First-principles data

Crystal  Symmetry  Case  Method  Remark  Result
AlGaZr  P4/nmm  -  r2SCAN meta-GGA  -  mass per unit volume 5.833 g/cm3; mean NN distance 2.729 Å; a 3.906 Å; lattice parameter c 7.014 Å; mean Zr-site bond distance (CN = 9) 2.918 Å
rock-salt TaC  Fm-3m  +3% uniaxial strain along [111]  N12  -  lowest zone-centre optic mode frequency (negative when imaginary) 573.0 cm^-1
InS₂Sc  R3m  -  DFT (PBEsol)  without LO-TO splitting  highest-frequency Γ mode without LO–TO splitting 315 cm^-1
MgTe₄Y₂  R-3m  -  rVV10  -  average volume per atom 32.8 Å3/atom
CuLaNiSc  Amm2  -  PET-OMat-S (machine-learned potential)  -  bulk modulus 59 GPa
GaMg₂Zr₂  I4/mmm  -  MACE-MPA-0 (machine-learned potential)  without LO-TO splitting  highest-frequency Γ mode without LO–TO splitting 213 cm^-1
NiRu₂  P-3m1  +2.4% biaxial strain in the (0001) plane, other dimensions held  HISS  -  computed VBM–CBM gap 0.00 eV
K₂Pt₃Te₄  Fmmm  -  r2SCAN meta-GGA  -  heat of formation -0.68 eV atom⁻¹
MoS₆SnW  Cm  +1% uniaxial strain along [010]  SCAN+rVV10  -  average volume per atom 19.9 Å3/atom
Al4P2AsSb  Amm2  -1.5% biaxial strain in the (001) plane  rSCAN  -  computed VBM–CBM gap 0.52 eV
CrB-type PdZr  -  -  r2SCAN meta-GGA  without LO-TO splitting  highest-frequency Γ mode without LO–TO splitting 185 cm^-1
MoPd4  I4/m  +3% biaxial strain in the (001) plane  DFT (PBEsol)  -  electronic density of states near the Fermi level (within about 0.2 eV) 0.787 states/eV per atom; energy difference ΔE with respect to the unstrained lattice 18.63 meV atom⁻¹; average in-plane stress (tensile positive) 6.380 GPa